Computed values

r²SCAN predicts that cubic PtGa [P2₁3, No. 198] has an unscreened Drude ħω_p of 3.31 eV, a lowest plasmon energy ħω_pl of 18.17 eV, a total solar absorptance of an opaque surface of 46 %, a daylight transmittance of a 10 nm film of 19 % and a mean interband ε″ (800–2500 nm) of 26. r2SCAN+rVV10 predicts that rhombohedral Sr₂NiZn [R3m, No. 160] has an unscreened Drude ħω_p of 3.82 eV, a smallest eigenvalue of the unscreened plasma frequency tensor of 3.74 eV, a lowest plasmon energy ħω_pl of 4.98 eV, an energy width of the transparent range above the plasmon of 0.00 eV, a negative of the ratio of the real to the imaginary part of the permittivity at 633 nm of 0.68 and a total solar absorptance of an opaque surface of 37 %.